First-principles data

Q: What does DFT-PBEsol give for Pd substituting for Rh (next to 6 Sc and 2 Zr) in Sc5ZrRh6 (space group C2/m) (1 in 18) (remark: doubtful)?
A: The ΔE_sub is 0.32 eV.